Computed values

Pb4Se3Te [R-3m, rhombohedral] by r2SCAN meta-GGA => unit-cell parameter a 4.432 angstrom, cell length c 43.39 angstrom, theoretical density 8.056 g cm⁻³, avg. NN distance rNN 3.115 angstrom
ScTaO4 [I-4m2] by vdW-DF-cx (remark: doubtful: it includes the strain energy of another functional's geometry) => heat of formation -3.4 eV/atom
MgAl2Se4 [I-42m, tetragonal], +1.5% biaxial strain in the (001) plane by GW (G0W0@r2SCAN) => calculated minimum direct energy gap 3.749 eV
NbCrCo [Imma], at 3 GPa by HSE06 hybrid DFT => calculated bandgap energy 0.0 eV
Hf4Mn [I4/m, tetragonal], on the lattice of Ta4Mn by DFT-LDA => calculated bandgap energy 0.0 eV
Ta3NbAs4S4 [Pm, monoclinic] by r2SCAN+rVV10 => cell volume per atom 18 Å³ per atom
MgCdSeS [Pmm2], -0.75% biaxial strain in the (001) plane by PET-OMAD-S (machine-learned potential) (remark: without LO-TO splitting) => highest phonon wavenumber at q = 0 (without LO–TO splitting) 268 cm⁻¹
HfTeSe [C2/m], at 4 GPa by SCAN+rVV10 => calculated bandgap energy 0.0 eV